{"compound": "triclinic US₂O₉", "space_group": "No. 2", "system": "N-for-O substitution (site 2 of 9), 5.56% N doping", "method": "LDA+U", "total spin magnetic moment of the cell [μB]": 1, "maximum site-projected spin moment [μB]": 0.748}
{"compound": "tetragonal LaN₂", "space_group": "No. 139", "system": "neutral N vacancy, 24-site supercell", "method": "LAK", "electronic density of states near the Fermi level (within about 0.4 eV) [states/eV per atom]": 0.506}
{"compound": "cubic Ti₇Al", "space_group": "No. 225", "system": "neutral Al-on-Ti antisite defect (next to 2 Al and 10 Ti), 32-site supercell, μ_Ti at the Ti-rich limit", "method": "DFT-HSE06", "remark": "doubtful: it includes the strain energy of another functional's geometry", "E_form [eV]": -0.49}
{"compound": "hexagonal Ca₃PtGa₃Sn₂", "space_group": "No. 189", "method": "DFT-r2SCAN", "lattice parameter a [Å]": 7.263, "unit-cell parameter c [Å]": 4.430, "ρ_calc [g/cm³]": 6.252, "average nearest-neighbour interatomic distance [Å]": 2.845, "shortest interatomic contact [Å]": 2.743}
{"compound": "Mg2Si", "space_group": "Fm-3m", "system": "(311) surface, 17.2 Å film", "method": "N12", "surface energy [J/m²]": 1.36}
{"compound": "tetragonal Cu₂BiO₄", "space_group": "No. 88", "method": "SevenNet-0 (machine-learned potential)", "elastic modulus C44 [GPa]": 38.62, "isotropic Poisson ratio (VRH)": 0.365, "longitudinal acoustic velocity (polycrystalline average) [km s⁻¹]": 4.815, "shear sound speed (polycrystalline) [km s⁻¹]": 2.218, "ΘD (elastic) [K]": 325.6}
{"compound": "cubic NbRu₂Al", "space_group": "No. 225", "system": "Pb-for-Nb substitution, 1 out of 8", "method": "DFT-PBEsol", "substitution energy [eV]": 2.72}
{"compound": "Mn2CoO6", "space_group": "P-31m", "method": "r²SCAN-L", "remark": "doubtful: it includes the strain energy of another functional's geometry", "ΔEf [eV/atom]": -1.59}
{"compound": "trigonal manganese(II) fluorosulfate (MnS₂O₆F₂)", "space_group": "No. 147", "method": "PBEsol+DMFT", "calculated energy gap [eV]": 5.93}
{"compound": "tetragonal Ta₄MnSi", "space_group": "No. 124", "method": "PBEsol+DMFT", "largest long-lived d-shell local moment in the paramagnetic state [μB]": 0.601, "maximum short-time (τ = 0) d-shell moment [μB]": 2.038, "mass enhancement m*/m": 1.196}
{"compound": "trigonal ordered Cd₀.₂₅Zn₀.₇₅Se₀.₅Te₀.₅ (112̄0)", "space_group": "No. 156", "system": "film thickness 10.5 Å", "method": "r²SCAN+D3(BJ)-ATM", "ionisation energy [eV]": 5.52}
{"compound": "BaSiP2O8", "space_group": "C2/m", "system": "Ge substituting for Si, 1 in 4", "method": "DFT-r2SCAN", "lattice parameter a [Å]": 7.925, "unit cell dimension b [Å]": 5.003, "unit-cell parameter c [Å]": 7.679, "average bond length at the dopant site (6 nearest neighbors) [Å]": 1.860, "relative change in volume per atom [%]": 1.113}
{"compound": "orthorhombic V₁₅W", "space_group": "No. 65", "system": "neutral vanadium vacancy (site 4 of 7), 32-site supercell", "method": "DFT-r2SCAN", "electronic density of states near the Fermi level (within about 0.4 eV) [states/eV per atom]": 1.447}
{"compound": "rhombohedral BaPbZr₂O₆", "space_group": "No. 146", "method": "DFT (LDA)", "mh* (harmonic average over directions) [m_0]": 1.391}
{"compound": "BeTl2SiTe4", "space_group": "I-42m", "system": "(100) surface, 4.2 Å film", "method": "HISS+SOC", "CBM depth below vacuum [eV]": 4.94}
{"compound": "monoclinic Ba₂LaNbO₆", "space_group": "No. 12", "system": "Sb-for-Nb substitution, 1 out of 4", "method": "vdW-DF", "remark": "doubtful: it includes the strain energy of another functional's geometry", "substitution energy [eV]": 5.75}
{"compound": "tetragonal Y₂ZrP₃", "space_group": "No. 139", "system": "neutral P interstitial, 30-site supercell", "method": "DFT (LDA)", "electronic density of states near the Fermi level (within about 0.4 eV) [states/eV per atom]": 0.257}
{"compound": "tetragonal Ta₄Rh₅ (100)", "space_group": "No. 139", "system": "film thickness 4.2 Å", "method": "DFT-PBEsol", "workfunction [eV]": 4.55}
{"compound": "Fe2RhPd", "space_group": "P4/mmm", "system": "neutral Pd-on-Fe antisite, 32-atom cell", "method": "DFT-HSE06", "maximum site-projected spin moment [μB]": 3.732}
{"compound": "tetragonal Pt₂CoPdNi₄Si₄", "space_group": "No. 107", "method": "DFT-HSE06", "ΔEf [eV/atom]": -0.63}
{"compound": "tetragonal ZrV₄Ru₅", "space_group": "No. 123", "method": "r²SCAN+D3(BJ)", "ΔEf [eV/atom]": -0.36}
{"compound": "monoclinic CuBiO₃", "space_group": "No. 14", "method": "HISS", "calculated smallest valence-to-conduction band gap at the same k-point [eV]": 2.615}
{"compound": "TiSn₂S₆", "system": "Sc-for-Ti substitution in a sheet, 1 out of 4", "method": "DFT-PBEsol", "calculated largest spacing between adjacent energy levels near the Fermi level [eV]": 0.418, "calculated energy separation between the highest filled and lowest empty states [eV]": 0.000}
{"compound": "monoclinic In₄Al₂N₃P₃", "space_group": "No. 8", "system": "neutral In vacancy (next to 3 N and 1 P), 36-site supercell", "method": "DFT-HSE06", "electronic density of states near the Fermi level (within about 0.4 eV) [states/eV per atom]": 0.187}